Computed values

Formula  Case  Method  Remark  Mn contribution to the conduction band minimum [%]  Exchange splitting of the conduction band minimum (minority minus majority spin) [eV]
β-Ga2O3:Mn (C2/m) with [Mn] = 1.6×10²¹ cm⁻³ (4.17% of the Ga sites)  charge-neutral periodic doping, site bonded to 6 oxygen atoms, cell fixed to the undoped r2SCAN lattice, dopant site symmetry m, no spin-orbit interaction  HSE06 on r²SCAN geometries  not checked against measurements; another form is close in energy, and other methods may prefer it  2.6  0.009